r²SCAN run on rhombohedral La3 N1 Zn1 [R-3c, #167], (11-20) facet, 7.0-Å-thick slab finished: work function = 2.3 eV
PBEsol run on BaMgPtGe2 [I-4m2], (100) surface, 4.4 Å film finished: work function = 2.8 eV
v2-sregTM run on NbTe2 [P-6m2], sheet, 1 layer finished: work function = 5.2 eV
r²SCAN run on monoclinic Cu1 Pt4 Sn1 [C2/m, #12], (100) facet, 6.6-Å-thick slab finished: work function = 5.1 eV
PBEsol run on TaIr2Cu [I4/mmm], (100) surface, 5.9 Å film finished: work function = 4.9 eV
BEEF-vdW run on orthorhombic Cl2 O1 Os1 [Immm, #71], 2D form, 3 monolayers (remark: doubtful) finished: work function = 5.3 eV
HSE06 run on tetragonal Ag1 Al2 Ti1 [P4mm, #99], (110) facet, 8.4-Å-thick slab finished: work function = 4.1 eV
LDA run on hexagonal Pt1 Sr1 Zn1 [P-6m2, #187], (11-20) facet, 10.8-Å-thick slab finished: work function = 3.4 eV
LDA run on rhombohedral Ni2 Se3 [R-3c, #167], (0001) facet, 13.0-Å-thick slab finished: work function = 5.3 eV
HSE06 run on Nb4Rh [R-3m], (11-20) surface, 9.1 Å film finished: work function = 4.4 eV
PBEsol run on Ti5Pd [Cmmm], (100) surface, 4.4 Å film finished: work function = 4.1 eV
MGGAC run on BaCa4Zn [P4/mmm], (110) surface, 10.8 Å film finished: work function = 2.6 eV
MS-B86bl run on Ca2RuGa3 [P63/mmc], (10-10) surface, 14.2 Å film finished: work function = 2.5 eV
HSE06 run on Bi5 S3 Sb1 Te6, Bi_S[0] (site 2 of 3) in a sheet, 30-atom host supercell (remark: doubtful: a missing or small moment may come from starting with too little spin, or none) finished: work function = 5.5 eV
LDA run on orthorhombic Si1 Ta2 [Pnma, #62], (100) facet, 13.4-Å-thick slab finished: work function = 4.0 eV
mBEEF run on cubic Mo1 Pd1 Ti1 Zr1 [F-43m, #216], (110) facet, 9.1-Å-thick slab finished: work function = 4.3 eV
r²SCAN run on SrPd2Sb2 [P4/nmm], (100) surface, 6.9 Å film finished: work function = 4.0 eV
N12 run on Ti5Pd3 [P4/mmm], (110) surface, 6.1 Å film finished: work function = 3.7 eV
r²SCAN run on trigonal C2 Mo1 V1 [P-3m1, #164], (10-10) facet, 5.0-Å-thick slab finished: work function = 4.4 eV
PBEsol run on Hf4AuS8 [F-43m], (001) surface, 15.6 Å film finished: work function = 4.6 eV
MVS run on monoclinic Au1 Bi2 In8 [C2/m, #12], (100) facet, 8.5-Å-thick slab finished: work function = 3.7 eV
r2SCAN+SOC run on orthorhombic Bi7 La3 [Cmmm, #65], (100) facet, 9.7-Å-thick slab finished: work function = 3.9 eV
HSE06 run on S1 Y1, film with its surfaces parallel to the (001) planes, thickness ~11 Å, Gd replacing the outermost Y atoms (remark: doubtful: this k-mesh is coarse for a metal) finished: work function = 1.9 eV
HISS run on Fe5Sn [P-3m1], (10-10) surface, 14.2 Å film finished: work function = 3.5 eV
PBEsol run on monoclinic As6 Sc5 Ti1 [C2/m, #12], (010) facet, 11.4-Å-thick slab finished: work function = 3.9 eV
r²SCAN run on cubic As1 Mn1 Mo1 [F-43m, #216], (110) facet, 9.9-Å-thick slab (remark: doubtful) finished: work function = 4.3 eV
PBEsol run on Ga4GeSb2Te [I-42m], (100) surface, 9.0 Å film finished: work function = 4.3 eV
BLYP run on HfPdSb [Pnma], (010) surface, 10.9 Å film finished: work function = 3.6 eV
PBEsol run on LuZnSn2 [P4/nmm], (100) surface, 4.3 Å film finished: work function = 4.1 eV
PBEsol run on orthorhombic La1 Ni3 Zn2 [Cmcm, #63], (110) facet, 12.2-Å-thick slab finished: work function = 3.7 eV
r²SCAN run on Al1 Cu1 Pt1, film with its surfaces parallel to the (110) planes, thickness ~8 Å, Ag replacing the outermost Cu atoms finished: work function = 4.3 eV
r²SCAN run on cubic I6 Rb2 Ru1 [Fm-3m, #225], (111) facet, 19.1-Å-thick slab finished: work function = 5.5 eV